{"compound": "Fe1 S1 Se1", "space_group": "P2₁/c, No. 14", "system": "neutral S interstitial (Sᵢ), 24-atom cell, from the pure elements", "method": "SCAN", "remark": "doubtful: it includes the strain energy of another functional's geometry", "formation energy E_f [eV]": 5.02}
{"compound": "In2 Mg1 O6 Sn1", "space_group": "R3, No. 146", "system": "neutral interstitial Xe (Xeᵢ), 40-atom cell, from the pure elements", "method": "MACE-MPA-0 (machine-learned potential)", "formation energy E_f [eV]": 8.26}
{"compound": "ordered In₀.₅Ga₀.₅S₀.₅Te₀.₅", "space_group": "Pm, No. 6", "system": "neutral In monovacancy (V(In)) (next to 1 In and 3 Te), 32-atom cell, from the pure elements", "method": "r2SCAN", "remark": "doubtful: it includes the strain energy of another functional's geometry", "formation energy E_f [eV]": 2.51}
{"compound": "B2 Ge1 Mn5", "space_group": "Fmmm, No. 69", "system": "neutral B-on-Ge antisite defect (B(Ge)), 32-atom cell, from the pure elements", "method": "SOGGA11", "remark": "doubtful: it includes the strain energy of another functional's geometry", "formation energy E_f [eV]": -1.14}